Calculated properties

Crystal  Case  Theory  Remark  Log10 of the reverse rate constant in s⁻¹ (250 °C)
pristine Co(0001)  reaction CoCp(CO)2 → Co(C5H5)(CO)* + CO* (CoCp(CO)2 = dicarbonyl(cyclopentadienyl)cobalt) at a full inhibitor layer of acetylacetone (enol) (bound by Hacac → C5H7O2* + ½ H2; 2.7 per nm²), less one molecule per cell,, 1.47 nm² cell, gas at 10 Pa  transition-state theory on optB88-vdW//r2SCAN+rVV10  not checked against measurements; a structure isn't fully relaxed; from a constrained structure, not a true saddle; with estimated vibrations  11.3